copper (space group Fm-3m, no. 225), Ru_Cu + N_i defect complex, supercell of 108 sites, pair distance 4.08 Å, 1 shared host neighbour, N with 6 neighbouring Cu / r2SCAN meta-GGA / change in total relaxation volume on association of the two defects: 0.0 Å³ / maximum host-atom displacement: 0.16 Å / net Bader charge of ruthenium: -0.26 e / shortest Ru-Cu interatomic distance: 2.51 Å / off-center displacement of Ru: 0.05 Å / net Bader charge of nitrogen: -1.20 e